Simulation summary

Q: What does r2SCAN+D3(BJ) give for TeSeO$_{6}$ [Pnn2, No. 34] (remark: doubtful: it includes the strain energy of another functional's geometry)?
A: The E$_{mix}$ (ref. TeO$_{3}$ and SeO$_{3}$, both Pnna) is 5.793 meV atom⁻¹.